Simulation summary

Ce-alloyed polar Pca2₁ HfO2 with Ce on 25% of cation sites, stress-free, single Hf24Ce8O64 special quasirandom structure, collective polarization reversal through the Pbcm intermediate with oxygen crossing the cation planes | r2SCAN+rVV10 | mean displacement of the anion sublattice relative to the cation sublattice 0.809 angstrom | mean effective charge of an anion over its switching displacement -2.05 e
germanium dangling bond back-bonded to three germanium atoms near the interface of GeO2 with Ge(001), 1.5 Å into the Ge from interface 2, total charge 0, reaction: Ge• + HF → Ge-F + H | r2SCAN+rVV10 (remark: one path at one site in one model; the released atom ends up bonded, not free; the reactants have a lower arrangement; not checked against measurements) | relative energy of the initial state (zero: separated neutral dangling bond and HF gas molecule) -0.26 eV
Sn-doped monoclinic ZrO2 (P21/c) with 3.12% of cation sites doped and uncompensated O vacancies on 3.12% of O sites, zero external stress, random alloy modelled by one Zr31SnO62 SQS | HSE06 (remark: not checked against measurements) | minimum pseudocubic lattice parameter 5.147 angstrom | median of the three pseudocubic lattice parameters 5.181 angstrom | length of the longest pseudocubic cell edge 5.337 angstrom
organosilicate glass (SiCOH) with one methyl group to three Si (modelled as Si30C10O55H30), reaction Si-O + HCl → Si-Cl + H-O of one molecule with one Si-O bond, at one 1.63 Å bond picked for a low product, with the attacked Si bonded to 3 O and 1 C, and the leaving O to 2 Si at an angle of 151° to the bond | r2SCAN on r2SCAN+rVV10 geometries (remark: barely checked against measurements; the glass is a bond-switching model; probably about 0.2 eV too low, to judge by coupled cluster on molecules) | saddle-point energy (isolated molecule + pristine glass taken as zero) 1.31 eV | ETS − E(lowest state of the molecule beside the bond) 1.17 eV
Ruddlesden–Popper (RP) compound Ba2ZrO4, monodomain epitaxial (001) film, misfit strain 0%, P42/ncm symmetry, a ≤ b in the ideal RP setting, at 0 K and constant strain | PBEsol (remark: not checked against measurements; functionals give different space groups) | directionally averaged static relative permittivity εr 39.9 | static out-of-plane permittivity 20.9 | a-axis static dielectric constant 49.4 | static permittivity εb 49.4 | static dielectric tensor component εcc 20.9
WAl5 (P6322, hexagonal), r2SCAN-relaxed structure | HSE06 | product of bulk resistivity and electron mean free path for current along a, with constant mean free path 23.5 ×10⁻¹⁶ Ω m² | (ρ₀λ)_c, constant mean free path 30.2 ×10⁻¹⁶ Ω m² | ρλ product (constant mean free path, from the direction-averaged conductivity) 25.3 ×10⁻¹⁶ Ω m²
Ti(NH3)I2 adsorbed on TiN(100) exposing both N and Ti atoms | RPBE//rev-vdW-DF2 (remark: the same calculation in rev-vdW-DF2 missed its lab check) | formation energy w.r.t. Ti(s) + HI(g) + NH3(g) + H2(g) -3.19 eV
reaction [CdF2(H2O)4] ⇌ [CdF2(OH)(H2O)]⁻ + 2 H2O + H⁺ in aqueous solution | ωB97M-V/SMD//B3LYP-D4 with no outer waters and a literature proton hydration energy (remark: this method missed its lab check; the method's mean absolute error on like measurements is 4.1 log units) | pK_a at 25 °C 9.3 | standard free energy of reaction (ΔG°_r, 25 °C) 53.3 kJ mol⁻¹
freestanding Hf0.5Zr0.5O2 membrane with (001) faces and 6 cation layers, derived from the centrosymmetric Pbcn polymorph, indexed using lattice parameters 5.0, 5.7 and 5.2 Å, alternating planes of hafnium and zirconium, uptake of 1 H2O per 28 Å² cell on each face | HSE06 on r2SCAN+rVV10 geometries (remark: the same calculation in r2SCAN+rVV10 missed its lab check) | surface energy per unit area (mean of both faces, relative to the crystal and free H2O at 0 K) 0.7 J/m2 | binding energy per adsorbed H2O relative to the pristine film (negative for favorable binding) -1.623 eV
Sn3Zr5N (P63/mcm, hexagonal), r2SCAN-relaxed structure | PBEsol + Boltzmann transport with a constant mean free path (remark: the same calculation in r2SCAN missed its lab check) | apparent carrier concentration from the magnitude of the mean Hall coefficient at 295 K 1.15 ×10²² cm⁻³ | Hall mobility at 295 K normalized to a 1 nm mean free path 2.17 cm2/V·s
clean (110) facet of Mo, MoCl5 adsorbed on a full inhibitor layer of bis(dimethylamino)dimethylsilane (bound by SiMe2(NMe2)2 → SiC6H17N2* + ½ H2; 2.0 per nm²), surface cell area 1.54 nm² | transition-state theory on r2SCAN+rVV10 (remark: not checked against measurements; the adsorbed precursor is ionized, so this holds only at about one per cell; with estimated vibrations) | activation energy of non-dissociative desorption at 400 °C (Arrhenius) 2.64 eV | log10 A (s⁻¹), molecular desorption, 400 °C 16.8 | log10 of the molecular desorption rate constant in s⁻¹ at 250 °C -8.6 | log10 of the molecular desorption rate constant in s⁻¹ at 400 °C -2.9 | log10 of the molecular desorption rate constant in s⁻¹ at 550 °C 0.7
Ga2O3 (C2/m, monoclinic), isostructural with β-Ga2O3, a > c > b, 104° between a and c, [101] tensile strain under uniaxial stress conditions | r2SCAN | ΔV/V0 at 10.9% tensile strain 4.1 % | ΔV/V0 at 11.7% tensile strain 4.7 % | ΔV/V0 at 12.5% tensile strain 5.4 %
aqueous cleavage of the Hf-O bond of Hf(OH)3-OY(OH)2(H2O) (a cluster model of doped or mixed HfO2) by acid hydrolysis with H3O⁺, 3 extra explicit H2O, [etchant] = 1 M, hydrolysis pathway | ωB97M-V/SMD//B3LYP-D4 (remark: this method missed its lab check; the metal has fewer neighbors than in many solids, so may react far more easily than its film; the metal may hold too few waters; ωB97M-V's barriers on metals are below measured ones; forms with a further bridge, which can be much lower, were left out) | ΔE‡_elec(gas) contribution to ΔG‡ (25 °C) 86.7 kJ mol⁻¹ | continuum solvation contribution to the Gibbs energy of activation at 25 °C -33.9 kJ mol⁻¹ | zero-point energy contribution to the Gibbs free energy of activation at 25 °C -11.4 kJ mol⁻¹ | thermal contribution to the activation enthalpy (excluding zero-point energy) at 25 °C 1.1 kJ mol⁻¹ | entropic contribution (−TΔS‡) to the Gibbs free energy of activation at 25 °C -3.1 kJ mol⁻¹
bare W(110) following fluorine adsorption, 21.2 × 10¹⁴ cm⁻² F added, 0.85 nm² supercell | r2SCAN+rVV10 (remark: a rebuilt layer, which a real surface needn't reach) | back-bond scission count per cell 6
beta-Si3N4, native silicon interstitial, M_tot = 0 μ_B at q = 0, M_tot = 1 μ_B at q = -1 | HISS (remark: the spin is unsure; this method missed its lab check) | (-/0) thermodynamic transition level above the valence band edge 4.60 eV | (-/0) thermodynamic transition level below the conduction band edge 2.03 eV
gas-phase ion-pair formation e⁻ + HfCl3(OPh) → HfCl2(OPh)⁺ + Cl⁻ + e⁻ | r2SCAN-D4//ωB97X-D3(BJ) (remark: not checked against measurements) | reaction threshold energy from thermochemistry at 0 K 8.82 eV